diamond cubic silicon, Al_Si-Al_Si complex, spin magnetic moments of 1 and 0 μB in charge states -1 and -2, respectively / r2SCAN (remark: the pair isn't bound at some charges; one charge would lose its carrier to a band; such values missed their lab check) / relaxation energy (charge -1, from the geometry of charge -2) 0.16 eV / Huang Rhys factor (charge -1, from the geometry of charge -2) 5.6 / effective phonon energy (charge -1, along the -1/-2 configuration coordinate) 28 meV / relaxation energy (charge -2, from the geometry of charge -1) 0.17 eV / Huang Rhys factor (charge -2, from the geometry of charge -1) 5.3 / effective phonon energy (charge -2, along the -1/-2 configuration coordinate) 32 meV
cyclo[C(CH₃)CH(SiI₂)CHCHCH]/ScSi(010), Sc/Si termination, axes c < a < b / rev-vdW-DF2 (remark: some starts fell apart, so it may be short-lived) / net Bader charge on the adsorbate -1.36 e / work function change on adsorption (one adsorbate per 1.16 nm²) 0.61 eV / highest harmonic wavenumber of the adsorbate 3133 cm-1
fluorinated (-111)-oriented slab of monoclinic ZrO₂ with 18.0 × 10¹⁴ fluorine atoms per cm², reaction Zr* + F* + CH3OH(g) → Zr(OCH3)* + HF(g) at a top Zr atom (originally bonded to 6 F; already out on the surface, 6.4 Å from its lattice site), 1.33 nm² supercell with the surface rebuilt / rev-vdW-DF2//r2SCAN+rVV10 (remark: not checked against measurements; includes a rearrangement of the surface; the surface has many rebuilt forms, and lower ones may exist; the surface is metastable, as it has a lower form) / reaction energy of the ligand's uptake 0.46 eV
Ga₂O₃ (amorphous), Ga atom (bonded to 4 O at 1.87 to 1.93 Å), defect-free, melt-quenched sample 6 / r2SCAN (remark: such values missed their lab check; a learned potential made the glass) / quadrupole coupling C_Q of ⁷¹Ga -21.7 MHz / field-gradient asymmetry η 0.60
initially bare Ag(111), after adsorbing 4.6 H per nm², reaction H(g) → H(surface), 0.86 nm² cell / RPBE//r2SCAN+rVV10 (remark: r2SCAN+rVV10 missed its lab check) / mean reaction energy (from zero up to this coverage) -1.96 eV
gas-phase dissociative ionization e⁻ + PMe2(NEtMe) → PMe(NEtMe)⁺ + CH3 + 2 e⁻ / r2SCAN-D4//ωB97X-D3(BJ) (remark: not checked against measurements) / thermochemical threshold energy at 0 K 8.85 eV
gaseous Ni(iPr-amd), name: (N,N'-diisopropylacetamidinato)nickel / binary-encounter-Bethe (BEB) theory on G0W0 levels//ωB97X-D3(BJ) (remark: not checked against measurements) / total electron-impact ionization cross section at 50 eV 30.8 Å² / total electron-impact ionization cross section at 70 eV 32.8 Å² / total electron-impact ionization cross section at 100 eV 32.4 Å² / total electron-impact ionization cross section at 200 eV 26.6 Å² / total electron-impact ionization cross section at 500 eV 16.2 Å² / total electron-impact ionization cross section at 1000 eV 10.1 Å²
reaction acac* → CH3C(CH)O* + CH3CO* on Al/Cu-terminated η2-CuAl(001) (axes b < c < a), acac: acetylacetonate / rev-vdW-DF2 / C-C distance in the transition state (breaking bond) 2.10 Å / magnitude of the transition state's imaginary frequency (rigid slab) 240 cm-1 / net Bader charge on the adsorbate in the transition state -2.41 e / zero-point correction to the forward barrier -0.07 eV
wurtzite AlN [P63mc], Hf on Al's site next to a vacancy of N, charge -1, spin 1/2, about C1 symmetry, nucleus: N with 4 Al at 1.87 to 1.96 Å, 3.53 Å from the atom with the most spin, mean of 2 alike / HSE06 / net p spin on the atom (in its PAW sphere) 0.033 electrons
Ge(001)-(2×1) with no spectator adsorbates around the reaction site, reaction GaCH3* → Ga* + CH3* (decomposition of an adsorbed fragment; the group's CH3 moves to a surface Ge atom that is two bonds from its site) bridging the two atoms of one dimer (Ge and Ge), surface cell area 2.56 nm² / r2SCAN+rVV10 (remark: the surface rearranged as it relaxed) / C-Ge distance at the transition state (a bond that the reaction forms) 2.55 Å / Ga-C distance at the transition state (a bond that the reaction breaks) 2.15 Å / lower bound on the transition state's imaginary frequency 202 cm-1
TiO₂:Y (rutile, 2 Y_Ti + 1 V_O in 8 f.u.), most stable configuration found, (110)-oriented film coherently strained on IrO₂, Cm symmetry, ideal rutile axes with a ≤ b / PBEsol (remark: not checked against measurements; the rutile cell may be better seen as another phase, as it has trigonal-prismatic sites; the rutile cell is partly reconstructed; for one orientation of the dopants; the film keeps a shear from its dopants' order) / lattice constant a 4.548 Å / lattice constant b 4.825 Å / lattice constant c 3.161 Å
[Ru(HSO₄)(H₂O)₅]⁺ in aqueous solution, octahedral, singlet, ligand bound by 1 sulfuryl O, protonated at sulfuryl O; ligand, in any protonation state: sulfate / ωB97M-V/SMD//B3LYP-D4 with 12 explicit outer waters / total intrinsic atomic orbital charge on the outer waters 0.60 e
interstitial C at the asymmetric 61.9° grain boundary (1 -5 5)/(-7 -1 1) (Σ17) in fluorite CoSi2, site ranked 2 of 107 from the most stable by a learned potential, 0.99 solute atoms per nm² / PBEsol (remark: not checked against measurements; may depend on the cell's size) / segregation energy from its most stable site in bulk CoSi2 (negative if bound) -0.53 eV
3C-silicon carbide, Al_Si-C_Si complex, 3C polytype, charge -1, Cs symmetry, local vibrational mode: the 4th highest of 4, mostly of atoms other than the defect's C, in a phonon gap / r2SCAN (remark: its lab check passed, but had no case like this) / harmonic wavenumber 663 cm-1 / harmonic wavenumber (¹³C in place of ¹²C at the defect's C) 661 cm-1
OH-terminated α-cristobalite SiO₂(101) with 4.9 single Si-OH groups per nm², band of the Hf-O stretch of OH bonded to Ga and Hf (mixed with the skeletal bend at Ga bonded to two C and two O; one mode per cell) at the reacting site after the step Hf-O-H* + GaMe3 → Hf-O-GaMe2* + CH4 (earlier: HfCl4 binds at O-H and loses Cl as HCl, then H2O replaces the grafted group's Cl with OH, releasing HCl (three times)), 1.6 nm² supercell / r2SCAN+rVV10 (remark: not checked against measurements; the product may have lower forms) / infrared intensity (per cell, field normal to the surface) 43 km/mol
clean Rh(111), band of the C-O stretch of O bonded to C and Rh (one mode per cell) at the reacting site after the step CoCp(CO)2 → Co(C5H5)(CO)* + CO*, 1.0 nm² supercell / rev-vdW-DF2 (remark: the product may have lower forms) / mean length of the stretching bonds 1.244 Å
HfAl [Cmcm, orthorhombic], Nᵢ-V_Al complex, in a hole beside the vacant site / LAK + defect scattering theory (remark: not checked against measurements) / residual resistivity in the dilute limit (averaged over directions) 30.4 μΩ cm per at.%
ScAl [Pm-3m, cubic], Oᵢ-V_Sc complex / LAK + defect scattering theory (remark: not checked against measurements; may not be converged with the cell's size) / residual resistivity in the dilute limit 22.1 μΩ cm per at.%
Ga-Zn-O in the amorphous phase (Ga:Zn at. ratio 5:1), O atom (of a hydroxyl; neighbours Ga at 1.85 Å (which has 4 O), Zn at 2.12 Å (4 O); H at 0.982 Å; 0.98 Å from the defect) at interstitial H (charge +1; as a hydroxyl; nearest metals Ga at 2.3 Å, Zn at 2.4 Å, Zn at 2.8 Å, Ga at 3.0 Å and Ga at 3.3 Å) / LAK with a full core hole on r2SCAN geometries (remark: such values missed their lab check; a learned potential made the glass) / shift of the onset of the O K-edge absorption (relative to the same atom without the defect) 1.91 eV / shift of the centroid of the O K-edge absorption (relative to the same atom without the defect) 0.54 eV
amorphous silicon nitride with excess silicon and 13 at.% incorporated H (SiN:H, simulated as Si₅₂N₅₆H₁₆), reaction Si-Si + NH3 → Si-NH2 + H-Si of one molecule with one Si-Si bond, one 2.43 Å target bond screened for a low TS, attacked Si coordinated by 3 N and 1 Si, leaving Si coordinated by 1 H, 2 N and 1 Si at 106°, 110° and 117° to the bond / PBE0-D3(BJ) on r2SCAN+rVV10 geometries (remark: the glass is a bond-switching model; the highest of 2 saddles; leaves out any barrier to the bond's final parting; a higher saddle may lie on the way) / calculated gap of the cell at Γ (at the transition state) 3.71 eV
interstitial O in a-InGaZnO₄ at a reduced density of 5.53 g/cm³, site whose relaxed q = 0 state is a peroxy group, bonds in Å: first O to Ga 1.87 and Zn 1.95, second O to Zn 1.96 and 2.19 / r2SCAN (remark: a learned potential made the glass; not checked against measurements, and a related check on crystals missed; a single hole may be bound too weakly; one site in one model; includes a lasting rearrangement of the glass; the holes would rather be in the valence band) / effective correlation energy U 0.79 eV
NiCl₂(s) [R-3m], etch reaction NiCl2(s) + 2 NH3(g) → Ni(NH2)2(g) + 2 HCl(g) / HSE06-D3(BJ)//r2SCAN+rVV10 (remark: only r2SCAN+rVV10 has a lab check's verdict; another spin state is close in energy) / overall reaction energy per atom removed 4.69 eV
titanium monosilicide (TiSi) [Pnma, orthorhombic], (100) surface, FeB structure type (b < c < a), 19.5 Å thick slab with a stepped cut in a 4.99 Å × 7.26 Å cell, at one of its two faces, Ti site 0.90 Å beneath the outermost atom / r2SCAN (remark: r2SCAN probably overstates the clean faces' magnetism) / Bader charge 1.28 e / shortest Ti-Si distance 2.522 Å / atomic magnetic moment 0.40 μB
hexagonal gallium(III) nitride, Mg_Ga-Mn_Ga complex, charge +1, spin 1, about Cs symmetry, nucleus: Ga with 4 N at 1.92 to 2.03 Å, 3.2 Å from the atom with the most spin, mean of 2 alike / DD-PBE0 on HSE06 geometries (remark: the isotropic part lacks core polarization) / isotropic ⁶⁹Ga hyperfine coupling a 24.8 MHz / axial ⁶⁹Ga hyperfine coupling b (A∥ = a + 2b) 1.99 MHz
romarchite (stannous oxide), Si_Sn center, using elemental reference phases for the atomic chemical potentials / HSE06 (remark: an unsure finite-size correction; not checked against measurements) / formation energy with Fermi level in mid gap -0.22 eV
polar Pca2₁ Hf₀.₅Zr₀.₅O₂ containing Ba on 3.12% of cation sites together with compensating O-site vacancies on 1.56% of O sites, lattice-matched to the polar phase's (111) plane under -3% biaxial strain, own minimum-energy orientation, cation disorder from a single Zr₁₆Hf₁₅BaO₆₃ SQS / r2SCAN+rVV10 (remark: not checked against measurements) / energy relative to the polar Pca21 film 0.0 meV per formula unit
zirconium orthosilicate (ZrSiO₄) [I4₁/amd, tetragonal], P_Si center, charge 0, spin 1/2, about Cs symmetry, nucleus: O with 1 Si at 1.61 Å and 2 Zr at 2.19 to 2.21 Å, 2.21 Å from the atom with the most spin, mean of 2 alike / DD-PBE0 on HSE06 geometries (remark: this charge is never the stable one; the sign means little, as η is near 1) / quadrupole coupling eQVzz/h of ¹⁷O -2.72 MHz
an adlayer of CH3C on Al/Ru-terminated RuAl(110), 1.01 nm² cell / rev-vdW-DF2 (remark: a forced packing, past saturation; lies above a mixture of thinner and denser layers in rev-vdW-DF2) / work function (10.9 per nm²) 3.26 eV / mean Bader charge per adsorbate (10.9 per nm²) -0.79 e
one molybdenum atom adsorbed on the bare (0001) face of β-phase Si₃N₄ / PBEsol (remark: the same calculation in r2SCAN+rVV10 missed its lab check on metal adatoms; the surface is metastable, as it has a lower form) / adsorption energy from the free atom (negative if bound) -6.288 eV
hydroxylated (-111) surface of monoclinic ZrO₂ with 4.5 bridging OH groups per nm², C atom (bonded to 3 H and C) of intact adsorbed EtCOOH, adsorbed at a surface density of 0.75 × 10¹⁴ per cm² / r2SCAN+rVV10 (remark: at best metastable, as a reacted form is lower; a bond of the surface opens) / bond length C-H 1.09 Å / bond length C-C 1.52 Å / height above the adsorbate-free surface's top heavy atom 2.8 Å
the reaction MoH2Cp2* → MoH2(cyclo[CCHCHCHCH])(Cp)* + H* on Si-terminated tetragonal MoSi2(112) precovered with 4.8 I per nm², 1.65 nm² cell / harmonic transition-state theory on RPBE//rev-vdW-DF2 (remark: the surface itself rearranges; the layer rearranges into a higher form than its reference, and a lower one may exist; may be too fast, as any rise to the separated fragments isn't counted; the reactant is unbound in this method, so this means little) / log10 of the forward rate constant in s⁻¹ (200 °C) 0.5 / log10 of the forward rate constant in s⁻¹ (300 °C) 2.5 / log10 of the forward rate constant in s⁻¹ (400 °C) 4.0
a C dangling bond (backed by three Si) near the interface of SiO2 on the polar faces of 4H-SiC (model 4), 0.9 Å into the 4H-SiC from interface 2, the C face, (000-1), of 4H-SiC against SiO2 / HSE06 (remark: one site in one model; this method failed its lab check) / transition level above valence band of 4H-SiC (0/-1) 1.77 eV